DFT results

As4S3O (P1, triclinic), (001) in-plane biaxial strain of +3%, no out-of-plane cell relaxation
functional: PET-OMAD-S+D3(BJ) (machine-learned potential)
lowest optical-branch frequency at the BZ center (negative for an imaginary mode): 24.80 1/cm

InGa4P3Sb2 (R3m, rhombohedral), (0001) in-plane biaxial strain of +1.5%
functional: PBEsol
lowest optical-branch frequency at the BZ center (negative for an imaginary mode): 36.61 1/cm

CdZn2S2Se (C222, orthorhombic), (001) in-plane biaxial strain of +0.5%
functional: Stillinger-Weber (force field)
remark: doubtful: it relaxed to a cell whose proportions differ from the given one's by over 8%
lowest optical-branch frequency at the BZ center (negative for an imaginary mode): 58.57 1/cm

BaAu (R-3m, rhombohedral)
functional: PBEsol
remark: doubtful
lowest optical-branch frequency at the BZ center (negative for an imaginary mode): 46.81 1/cm

Ti4Ni3Cu (Pmmm, orthorhombic)
functional: r2SCAN
lowest optical-branch frequency at the BZ center (negative for an imaginary mode): -94.89 1/cm

delafossite ScCuO2 (R-3m, rhombohedral), -2.4% uniaxial strain parallel to [1-100]
functional: r2SCAN
lowest optical-branch frequency at the BZ center (negative for an imaginary mode): 137.6 1/cm
relative permittivity ε_r (electronic contribution, averaged over directions): 5.552
mean long-wavelength refractive index: 2.356

Y2ZnGa (Amm2)
functional: PET-MAD-S 1.6 (machine-learned potential)
lowest optical-branch frequency at the BZ center (negative for an imaginary mode): 97.71 1/cm

Li3UO4 (I4/mmm, tetragonal), +1% uniaxial strain parallel to [100]
functional: PET-OMat-S (machine-learned potential)
lowest optical-branch frequency at the BZ center (negative for an imaginary mode): 135.5 1/cm

In4Bi (P-3m1, trigonal), -1.6% uniaxial strain parallel to [1-100]
functional: r2SCAN
lowest optical-branch frequency at the BZ center (negative for an imaginary mode): 14.67 1/cm

KNa2Au3SbP (R3m)
functional: HSE06
lowest optical-branch frequency at the BZ center (negative for an imaginary mode): 35.01 1/cm

ZrPt6Si4 (P-6m2, hexagonal), at the lattice parameters of ZrNi6Si4
functional: r2SCAN
lowest optical-branch frequency at the BZ center (negative for an imaginary mode): 56.72 1/cm

Ag3CuCl4 (I-42m)
functional: PET-OMat-S (machine-learned potential)
lowest optical-branch frequency at the BZ center (negative for an imaginary mode): 19.05 1/cm

NbS2IBr (P-1, triclinic)
functional: rVV10
lowest optical-branch frequency at the BZ center (negative for an imaginary mode): 60.73 1/cm

Ca3AlO (Pm-3m), +1% uniaxial strain along [110], other dimensions held
functional: HSE03
lowest optical-branch frequency at the BZ center (negative for an imaginary mode): 150.2 1/cm

Au2ZnSiS2Se2 (C2)
functional: MACE-MPA-0 (machine-learned potential)
lowest optical-branch frequency at the BZ center (negative for an imaginary mode): 13.19 1/cm

ZrIrIn5 (P4/mmm, tetragonal)
functional: PBEsol
lowest optical-branch frequency at the BZ center (negative for an imaginary mode): 76.02 1/cm
ρ_ph(300 K) in the ab plane: 23.05 μΩ-cm
c-axis ρ_e-ph at room temperature: 46.52 μΩ-cm
λ_e-ph: 0.611
electronic MFP λ_e (T = 300 K): 5.731 nm

InAl2As2Bi (P3m1, trigonal)
functional: r2SCAN
lowest optical-branch frequency at the BZ center (negative for an imaginary mode): 36.53 1/cm

AuCu5 (P-62m, hexagonal), at the lattice parameters of AuZn5
functional: PET-OMat-S (machine-learned potential)
lowest optical-branch frequency at the BZ center (negative for an imaginary mode): 47.26 1/cm

BeZn3SeTe3 (Amm2)
functional: PBEsol
lowest optical-branch frequency at the BZ center (negative for an imaginary mode): 45.53 1/cm

Cu2InGaSe2S2 (Fmm2), -0.75% uniaxial strain along [010]
functional: r2SCAN
lowest optical-branch frequency at the BZ center (negative for an imaginary mode): 61.74 1/cm

Sb3S2 (R-3m, rhombohedral)
functional: HSE06
lowest optical-branch frequency at the BZ center (negative for an imaginary mode): 29.43 1/cm

AuCu2AsTe4 (I-42m), on the lattice of AgCu2AsTe4
functional: r2SCAN
lowest optical-branch frequency at the BZ center (negative for an imaginary mode): 34.87 1/cm

Cu2As (Fm-3m, cubic), at the lattice parameters of Rh2As
functional: MACE-MPA-0 (machine-learned potential)
lowest optical-branch frequency at the BZ center (negative for an imaginary mode): 114.2 1/cm

Cd2Zn3Te5 (I-4m2), +3.6% shear strain between [100] and [001]
functional: bond-order (force field)
lowest optical-branch frequency at the BZ center (negative for an imaginary mode): 43.83 1/cm

B5P2As2Sb (R3m)
functional: r2SCAN
lowest optical-branch frequency at the BZ center (negative for an imaginary mode): 89.41 1/cm

Sc3ZnAl2 (P4/mmm, tetragonal), (110) in-plane biaxial strain of +1.5%
functional: PBEsol
lowest optical-branch frequency at the BZ center (negative for an imaginary mode): 114.4 1/cm

Lu2CS (P63/mmc)
functional: PET-MAD-S 1.6 (machine-learned potential)
lowest optical-branch frequency at the BZ center (negative for an imaginary mode): 58.68 1/cm

CrB-type scandium monosilicide, uniaxial [010] strain of -3%, laterally clamped
functional: HSE06
lowest optical-branch frequency at the BZ center (negative for an imaginary mode): 203.9 1/cm

CdHgZnSe3 (Imm2, orthorhombic)
functional: PBEsol
lowest optical-branch frequency at the BZ center (negative for an imaginary mode): 26.72 1/cm

AuCuIn2O4 (P-6m2), at 4 GPa
functional: PET-OMat-S (machine-learned potential)
lowest optical-branch frequency at the BZ center (negative for an imaginary mode): 29.70 1/cm

Ba2ZrTaO6 (Fm-3m)
functional: SevenNet-0 (machine-learned potential)
lowest optical-branch frequency at the BZ center (negative for an imaginary mode): 89.66 1/cm

Ag2CuIn (I4/mmm)
functional: r2SCAN
lowest optical-branch frequency at the BZ center (negative for an imaginary mode): 81.12 1/cm